{"compound": "monoclinic YScTa2O8", "space_group": "#3", "system": "(001) biaxial strain, ε = +0.5%", "method": "PBEsol", "longest Sc bond length in the first coordination shell [Å]": 2.201, "strain perpendicular to the (001) plane [%]": -0.363}
{"compound": "orthorhombic Sc5In2N7", "space_group": "#71", "system": "-2.4% strain applied along the [100] axis", "method": "PBEsol", "longest Sc bond length in the first coordination shell [Å]": 2.283, "⟨ε⊥⟩ [%]": 0.528}
{"compound": "orthorhombic LaScO3", "space_group": "#62", "method": "PBEsol", "longest Sc bond length in the first coordination shell [Å]": 2.107}
{"compound": "orthorhombic GeSc2Se2Te2", "space_group": "#44", "system": "-0.5% strain applied along the [010] axis", "method": "PBEsol", "longest Sc bond length in the first coordination shell [Å]": 2.911, "⟨ε⊥⟩ [%]": 0.052}
{"compound": "YSc2N3", "space_group": "C2/m", "system": "-0.5% biaxial strain in the (100) plane", "method": "PBE", "longest Sc bond length in the first coordination shell [Å]": 2.325, "strain perpendicular to the (100) plane [%]": 0.225}
{"compound": "orthorhombic MgScGe2", "space_group": "#38", "method": "PBEsol", "longest Sc bond length in the first coordination shell [Å]": 2.999}
{"compound": "Sc7InN8", "space_group": "P2/m", "system": "at 3 GPa", "method": "PBE", "longest Sc bond length in the first coordination shell [Å]": 2.275, "volumetric strain [%]": -1.488}
{"compound": "orthorhombic ScInAlN3", "space_group": "#44", "system": "+0.8% strain applied along the [001] axis", "method": "PBEsol", "longest Sc bond length in the first coordination shell [Å]": 2.304, "⟨ε⊥⟩ [%]": -0.186}
{"compound": "Sc3InN4", "space_group": "C2/m", "system": "at 4.5 GPa", "method": "PBE", "longest Sc bond length in the first coordination shell [Å]": 2.278, "volumetric strain [%]": -2.253}
{"compound": "orthorhombic La3Sc", "space_group": "#44", "system": "-1.2% strain applied along the [010] axis", "method": "r²SCAN", "longest Sc bond length in the first coordination shell [Å]": 3.764, "⟨ε⊥⟩ [%]": 0.350}
{"compound": "monoclinic La2ScLuO6", "space_group": "#6", "system": "+1% strain applied along the [001] axis", "method": "PBE", "longest Sc bond length in the first coordination shell [Å]": 2.046, "⟨ε⊥⟩ [%]": -0.312}
{"compound": "ScVSiGe", "space_group": "Pmc21", "system": "-1.6% biaxial strain in the (100) plane", "method": "PBEsol", "longest Sc bond length in the first coordination shell [Å]": 2.805, "strain perpendicular to the (100) plane [%]": 1.443}